Computed values

- the gas-phase dissociation TaF4(NiPr2) → TaF4 + NiPr2: B2GP-PLYP-D3(BJ)//ωB97X-D3(BJ) (remark: not checked against measurements) BDE(0 K) 4.00 eV
- gas-phase dissociation Co(CO)2(NO)(thf) → Co(CO)2(thf) + NO, thf: tetrahydrofuran: ωB97M-V//ωB97X-D3(BJ) (remark: not checked against measurements; spin-contaminated) BDE(0 K) 1.72 eV
- gas-phase dissociation Pt(MeCp)HMe2 → Pt(MeCp)Me2 + H: ωB97M-V//ωB97X-D3(BJ) (remark: not checked against measurements) BDE(0 K) 2.85 eV
- gas-phase dissociation SeCl(NHtBu) → SeCl + NHtBu: PBE0-D3(BJ)//ωB97X-D3(BJ) (remark: not checked against measurements) BDE(0 K) 2.52 eV
- gas-phase dissociation InCl(NEt2) → InCl + NEt2: CCSD(T)//ωB97X-D3(BJ) (remark: not checked against measurements) BDE(0 K) 0.53 eV
- the gas-phase dissociation Ni(MeCp)F → Ni(MeCp) + F: CCSD(T)//ωB97X-D3(BJ) (remark: not checked against measurements) BDE(0 K) 5.29 eV
- gas-phase dissociation VCl3(SMe) → VCl3 + SMe: CCSD(T)//ωB97X-D3(BJ) (remark: not checked against measurements; some of this molecule's thresholds have a large triples correction) BDE(0 K) 2.55 eV
- gas-phase dissociation Nb(iPr)Cl4 → Nb(iPr)Cl3 + Cl: PBE0-D3(BJ)//ωB97X-D3(BJ) (remark: not checked against measurements) BDE(0 K) 3.14 eV
- gas-phase dissociation Se(NHMe)(NEtMe) → Se(NEtMe) + NHMe: r2SCAN-D4//ωB97X-D3(BJ) (remark: not checked against measurements) BDE(0 K) 1.76 eV
- gas-phase dissociation BMe2(Me-amd) → BMe(Me-amd) + CH3, Me-amd: N,N'-dimethylacetamidinato: B2GP-PLYP-D3(BJ)//ωB97X-D3(BJ) (remark: not checked against measurements) BDE(0 K) 3.38 eV
- gas-phase dissociation Co(EtCp)(OH) → Co(OH) + EtCp: ωB97M-V//ωB97X-D3(BJ) (remark: not checked against measurements; spin-contaminated) BDE(0 K) 3.42 eV
- the gas-phase dissociation CoCp(CO)(py) → Co(CO)(py) + Cp, py: pyridine: PBE0-D3(BJ)//ωB97X-D3(BJ) (remark: not checked against measurements; a ground state's spin is unsure) BDE(0 K) 2.81 eV
- gas-phase dissociation GaCl3(NHMe2) → GaCl3 + HNMe2: CCSD(T)//ωB97X-D3(BJ) (remark: not checked against measurements) BDE(0 K) 1.69 eV
- gas-phase dissociation SiBr(NMe2)2 → SiBr(NMe2) + NMe2: CCSD(T)//ωB97X-D3(BJ) (remark: not checked against measurements) BDE(0 K) 1.97 eV
- gas-phase dissociation Mg(iPr)2 → Mg(iPr) + iPr: ωB97M-V//ωB97X-D3(BJ) (remark: not checked against measurements) BDE(0 K) 2.10 eV
- reaction NbF5(OH2)(g) → NbF4(OH2)(g) + F(g): CCSD(T)//ωB97X-D3(BJ) (remark: not checked against measurements) BDE(0 K) 5.42 eV